1. Ni9Zn2Ge (P4/mmm): DFT-HSE06 calculated band gap 0.00 eV
2. CdZnO₂ (Cmc2₁, no. 36): DFT-HSE06 calculated band gap 1.35 eV
3. V₃CrAl (C2/m, no. 12): DFT-r2SCAN calculated band gap 0.00 eV
4. ScCrO₄ (C222₁, no. 20): DFT-HSE06 calculated band gap 1.79 eV
5. RbNaB₂Br₈ (R3̄, no. 148): DFT-HSE06 calculated band gap 5.91 eV
6. MgCrF₅ (Immm, no. 71): DFT-HSE06 calculated band gap 5.54 eV
7. K₂ZnZr₂F₁₂·6H₂O (P2₁/c, no. 14): DFT-HSE06 calculated band gap 7.58 eV
8. La₂Pt₄AgSn₃ (P4̄m2, no. 115): DFT-r2SCAN calculated band gap 0.00 eV
9. Ag₂MgSnS₄ (P4̄2m, no. 111): GW (G0W0@r2SCAN) calculated band gap 1.79 eV
10. Ni7Ge (P-6m2): DFT-r2SCAN calculated band gap 0.00 eV
11. SrCa₃Sn₂ (Pmc2₁, no. 26): DFT-HSE06 calculated band gap 0.59 eV
12. NaB(OH)4 (P212121): DFT-HSE06 calculated band gap 7.21 eV
13. CdPdRh₂O₆ (Cmmm, no. 65): DFT-HSE06 calculated band gap 0.00 eV
14. Sr₂CdCl₆ (P2₁/c, no. 14): DFT-HSE06 calculated band gap 5.74 eV
15. Fr₂KEuBr₆ (Fm3̄m, no. 225): r2SCAN+rVV10 calculated band gap 0.24 eV
16. Cu₆FeSnS₈ (F4̄3m, no. 216): DFT-r2SCAN calculated band gap 0.00 eV
17. Ag₂BeGeS₄ (I4̄, no. 82): DFT-HSE06 calculated band gap 2.66 eV
18. YbCrTeO₆ (P3̄1c, no. 163): DFT-HSE06 calculated band gap 3.60 eV
19. Al2Mo3O12 (Pbcn): DFT-HSE06 calculated band gap 5.29 eV
20. Sc4PbC2Bi (P-6m2): DFT-r2SCAN calculated band gap 0.00 eV
21. MgGaCrS₄ (Imma, no. 74): DFT-HSE06 calculated band gap 2.28 eV
22. Cu₆InAl₆ (Immm, no. 71): DFT-r2SCAN calculated band gap 0.00 eV
23. KCrV₂O₇ (P2/c, no. 13): DFT-HSE06 calculated band gap 3.10 eV
24. Sr5Ni2Sb (I4/mcm): DFT-r2SCAN calculated band gap 0.00 eV